amorphous SnGaO$_x$ (Sn:Ga = 72:28); r2SCAN with HSE06's shift (remark: a learned potential made the glass); real part of the refractive index at 633 nm 2.040
amorphous Hf37La31Al25Si7 oxide; r2SCAN+rVV10 (remark: a learned potential made the glass); harmonic c$_V$ at 100 K 0.148 J/g·K; harmonic c$_V$ at 150 K 0.219 J/g·K; harmonic c$_V$ at 200 K 0.274 J/g·K; harmonic c$_V$ at 250 K 0.316 J/g·K; harmonic c$_V$ at 300 K 0.348 J/g·K; harmonic c$_V$ at 400 K 0.389 J/g·K
amorphous TaHfTiO$_x$ (Ta:Hf:Ti = 70:17:13); r2SCAN+rVV10 (remark: a learned potential made the glass; this method failed its lab check; its conductivities tend to be low); thermal conductivity at 300 K from Allen-Feldman theory 0.697 W/(m K); D$_{th}$ at 300 K 0.308 mm²/s
amorphous SiNaBaO$_x$ (Si:Na:Ba = 65:22:13); r2SCAN+rVV10 (remark: a learned potential made the glass); volumetric mass density 2.85 g cm⁻³
amorphous SiCN (atomic ratio Si:C:N = 57:31:12, ρ = 2.736 g/cm³); r2SCAN+rVV10 (remark: a learned potential made the glass); pressure -5.0 GPa
amorphous SnWAlO$_x$ (Sn:W:Al = 64:20:16); r2SCAN+rVV10 (remark: a learned potential made the glass; this method failed its lab check; its conductivities tend to be low); Allen–Feldman κ at 600 K 0.793 W/(m K)
amorphous Ge–Sb–Se (13 at.% Ge, 46 at.% Sb and 41 at.% Se); r2SCAN+rVV10 (remark: a learned potential made the glass); volumetric mass density 5.35 g cm⁻³
amorphous Ge–Si–Sb–Te (21 at.% Ge, 6 at.% Si, 28 at.% Sb and 45 at.% Te); r2SCAN+rVV10 (remark: a learned potential made the glass); volumetric mass density 5.53 g cm⁻³